palladium interstitial in amorphous Ta50N32O18, relaxed from the largest voids, mean over sites
functional: DFT-r2SCAN
remark: this method missed its lab check; a learned potential made the glass; the glass settled further at some sites; other atoms move most in some hops; single hops understate the barrier to diffusion
barrier of the easiest single hop: 1.26 eV
solution energy at the easiest hop's saddle (against bulk Pd): 2.18 eV

an extra La atom in amorphous Ta50N32O18, relaxed from the largest voids, mean over sites
functional: RPBE on r²SCAN geometries
remark: the same calculation in r2SCAN missed its lab check; a learned potential made the glass; some hops end in hardly any well; the glass settled further at some sites; other atoms move most in some hops; single hops understate the barrier to diffusion
barrier of the easiest single hop: 2.58 eV
solution energy at the easiest hop's saddle (against bulk La): 0.84 eV

an extra In atom in amorphous Ti47N33O20, relaxed from the largest voids, mean over sites
functional: PBEsol on r²SCAN geometries
remark: the same calculation in r2SCAN missed its lab check; a learned potential made the glass; the glass settled further at some sites; a lower path may be missing; single hops understate the barrier to diffusion
barrier of the easiest single hop: 1.65 eV
solution energy at the easiest hop's saddle (against bulk In): 2.86 eV

palladium interstitial in amorphous TaC, relaxed from the largest voids, mean over sites
functional: DFT-r2SCAN
remark: this method missed its lab check; a learned potential made the glass; the glass settled further at some sites; some hops end in hardly any well; single hops understate the barrier to diffusion
barrier of the easiest single hop: 1.68 eV
solution energy at the easiest hop's saddle (against bulk Pd): 1.28 eV

an extra V atom in amorphous Ru72B28, relaxed from the largest voids, mean over sites
functional: RPBE on r²SCAN geometries
remark: the same calculation in r2SCAN missed its lab check; a learned potential made the glass; single hops understate the barrier to diffusion
barrier of the easiest single hop: 1.57 eV

V atom inserted into amorphous W39Si23N38, relaxed from the largest voids, mean over sites
functional: DFT-r2SCAN
remark: this method missed its lab check; a learned potential made the glass; the glass settled further at some sites; single hops understate the barrier to diffusion
barrier of the easiest single hop: 1.60 eV
solution energy at the easiest hop's saddle (against bulk V): 0.81 eV

potassium interstitial in amorphous NbN, relaxed from the largest voids, mean over sites
functional: DFT-r2SCAN
remark: this method missed its lab check; a learned potential made the glass; some hops end in hardly any well; the glass settled further at some sites; single hops understate the barrier to diffusion
barrier of the easiest single hop: 3.65 eV
solution energy at the easiest hop's saddle (against bulk K): 5.82 eV

sodium interstitial in amorphous Ni55W45, relaxed from the largest voids, mean over sites
functional: PBEsol on r²SCAN geometries
remark: the same calculation in r2SCAN missed its lab check; a learned potential made the glass; single hops understate the barrier to diffusion
barrier of the easiest single hop: 1.90 eV

hafnium interstitial in amorphous Ni50Zr50, relaxed from the largest voids, mean over sites
functional: PBEsol on r²SCAN geometries
remark: the same calculation in r2SCAN missed its lab check; a learned potential made the glass; other atoms move most in some hops; single hops understate the barrier to diffusion
barrier of the easiest single hop: 1.17 eV

gallium interstitial in amorphous Ni50Zr50, relaxed from the largest voids, mean over sites
functional: DFT-r2SCAN
remark: this method missed its lab check; a learned potential made the glass; single hops understate the barrier to diffusion
barrier of the easiest single hop: 0.74 eV

titanium interstitial in amorphous Ru50Zr50, relaxed from the largest voids, mean over sites
functional: PBEsol on r²SCAN geometries
remark: the same calculation in r2SCAN missed its lab check; a learned potential made the glass; some hops end in hardly any well; single hops understate the barrier to diffusion
barrier of the easiest single hop: 1.23 eV

palladium interstitial in amorphous W50Si20N30, relaxed from the largest voids, mean over sites
functional: RPBE on r²SCAN geometries
remark: the same calculation in r2SCAN missed its lab check; a learned potential made the glass; other atoms move most in some hops; single hops understate the barrier to diffusion
barrier of the easiest single hop: 1.37 eV
solution energy at the easiest hop's saddle (against bulk Pd): 1.49 eV

lithium interstitial in amorphous Ta75Si25, relaxed from the largest voids, mean over sites
functional: RPBE on r²SCAN geometries
remark: the same calculation in r2SCAN missed its lab check; a learned potential made the glass; single hops understate the barrier to diffusion
barrier of the easiest single hop: 0.78 eV
solution energy at the easiest hop's saddle (against bulk Li): 2.15 eV

an extra Pt atom in amorphous Ru37Ta37N26, relaxed from the largest voids, mean over sites
functional: PBEsol on r²SCAN geometries
remark: the same calculation in r2SCAN missed its lab check; a learned potential made the glass; single hops understate the barrier to diffusion
barrier of the easiest single hop: 1.70 eV
solution energy at the easiest hop's saddle (against bulk Pt): 1.81 eV

indium interstitial in amorphous Ru80P20, relaxed from the largest voids, mean over sites
functional: PBEsol on r²SCAN geometries
remark: the same calculation in r2SCAN missed its lab check; a learned potential made the glass; other atoms move most in some hops; single hops understate the barrier to diffusion
barrier of the easiest single hop: 1.57 eV

potassium interstitial in amorphous W39Si23N38, relaxed from the largest voids, mean over sites
functional: RPBE on r²SCAN geometries
remark: the same calculation in r2SCAN missed its lab check; a learned potential made the glass; other atoms move most in some hops; the glass settled further at some sites; single hops understate the barrier to diffusion
barrier of the easiest single hop: 2.55 eV
solution energy at the easiest hop's saddle (against bulk K): 3.69 eV

beryllium interstitial in amorphous Zr41Si11N48, relaxed from the largest voids, mean over sites
functional: PBEsol on r²SCAN geometries
remark: the same calculation in r2SCAN missed its lab check; a learned potential made the glass; the glass settled further at some sites; single hops understate the barrier to diffusion
barrier of the easiest single hop: 1.17 eV
solution energy at the easiest hop's saddle (against bulk Be): 0.69 eV

gallium interstitial in amorphous Ta75Si25, relaxed from the largest voids, mean over sites
functional: DFT-r2SCAN
remark: this method missed its lab check; a learned potential made the glass; some hops don't start from their lowest state; some hops end in hardly any well; single hops understate the barrier to diffusion
barrier of the easiest single hop: 0.80 eV
solution energy at the easiest hop's saddle (against bulk Ga): 1.69 eV

antimony interstitial in amorphous Ni50Ta50, relaxed from the largest voids, mean over sites
functional: RPBE on r²SCAN geometries
remark: the same calculation in r2SCAN missed its lab check; a learned potential made the glass; other atoms move most in some hops; single hops understate the barrier to diffusion
barrier of the easiest single hop: 1.75 eV

platinum interstitial in amorphous Ta39Al14N47, relaxed from the largest voids, mean over sites
functional: PBEsol on r²SCAN geometries
remark: the same calculation in r2SCAN missed its lab check; a learned potential made the glass; other atoms move most in some hops; single hops understate the barrier to diffusion
barrier of the easiest single hop: 2.36 eV

yttrium interstitial in amorphous W64B20N16, relaxed from the largest voids, mean over sites
functional: DFT-r2SCAN
remark: this method missed its lab check; a learned potential made the glass; other atoms move most in some hops; some hops end in hardly any well; single hops understate the barrier to diffusion
barrier of the easiest single hop: 3.93 eV
solution energy at the easiest hop's saddle (against bulk Y): 3.30 eV